HSE06 hybrid DFT run on La2Pd2Cu (Immm, orthorhombic), (100) facet, slab thickness = 9.1 Å finished: D(E) averaged from about 0.2 eV below to about 0.2 eV above E_F = 0.652 states/eV per atom
DFT (PBEsol) run on Mo6Ni7 (R-3m, rhombohedral), (10-11) facet, slab thickness = 8.0 Å finished: D(E) averaged from about 0.2 eV below to about 0.2 eV above E_F = 1.314 states/eV per atom
r2SCAN+SOC run on SrAg4 (I4/mmm, tetragonal) finished: D(E) averaged from about 0.2 eV below to about 0.2 eV above E_F = 0.346 states/eV per atom
HSE06 hybrid DFT run on Ca4AuSnN2 (Amm2, orthorhombic), (010) facet, slab thickness = 7.0 Å finished: D(E) averaged from about 0.2 eV below to about 0.2 eV above E_F = 0.254 states/eV per atom
r2SCAN meta-GGA run on ScMo2Al4 (I4/mmm, tetragonal), (101) facet, slab thickness = 16.5 Å finished: D(E) averaged from about 0.2 eV below to about 0.2 eV above E_F = 0.446 states/eV per atom
WC run on Mg4La2AuAg (Amm2), (110) surface, 9.9 Å film finished: D(E) averaged from about 0.2 eV below to about 0.2 eV above E_F = 0.793 states/eV per atom
optB88-vdW run on ZnAl (P4/nmm, tetragonal) (remark: doubtful) finished: D(E) averaged from about 0.2 eV below to about 0.2 eV above E_F = 0.326 states/eV per atom, average Fermi velocity = 10.97 10⁵ m/s
DFT (PBEsol) run on Rh4Zn3Sb (I4/mmm) finished: D(E) averaged from about 0.2 eV below to about 0.2 eV above E_F = 0.213 states/eV per atom, isotropic shear modulus μ (Hill approximation) = 85.38 GPa, aggregate Young's modulus Y (VRH) = 224.1 GPa, stiffness matrix element C11 = 328.9 GPa, stiffness matrix element C12 = 117.0 GPa, stiffness matrix element C13 = 152.0 GPa
DFT (PBEsol) run on CoCuSn6 (R-3, rhombohedral), (10-10) facet, slab thickness = 3.5 Å finished: D(E) averaged from about 0.2 eV below to about 0.2 eV above E_F = 0.552 states/eV per atom
DFT (PBEsol) run on NbIr, (101) film, about 9 Å thick, with Mn for the outermost Nb finished: D(E) averaged from about 0.2 eV below to about 0.2 eV above E_F = 0.895 states/eV per atom, spin polarization P close to the Fermi level = -10.03 %, largest local spin magnetic moment μ_spin = 3.558 μB
r2SCAN meta-GGA run on La4GeP2 (Cmcm, orthorhombic), (010) facet, slab thickness = 13.7 Å finished: D(E) averaged from about 0.2 eV below to about 0.2 eV above E_F = 0.637 states/eV per atom
DFT (PBEsol) run on Hf3AuCu2Zn3 (P-62m, hexagonal), (10-10) facet, slab thickness = 12.0 Å finished: D(E) averaged from about 0.2 eV below to about 0.2 eV above E_F = 0.899 states/eV per atom
HSE06 hybrid DFT run on CaZr4Zn5 (P4/mmm, tetragonal), (110) facet, slab thickness = 7.1 Å finished: D(E) averaged from about 0.2 eV below to about 0.2 eV above E_F = 0.697 states/eV per atom
WC run on Ni2AuCu (P4mm, tetragonal), (110) facet, slab thickness = 5.7 Å finished: D(E) averaged from about 0.2 eV below to about 0.2 eV above E_F = 1.317 states/eV per atom, spin polarization P close to the Fermi level = -74.75 %, largest local spin magnetic moment μ_spin = 0.625 μB
OFR2 run on Sc2Mo2C3 (C2/m) finished: D(E) averaged from about 0.2 eV below to about 0.2 eV above E_F = 0.369 states/eV per atom
DFT-LDA run on CaY2Ag6 (P6/mmm, hexagonal), (10-10) facet, slab thickness = 7.0 Å finished: D(E) averaged from about 0.2 eV below to about 0.2 eV above E_F = 0.558 states/eV per atom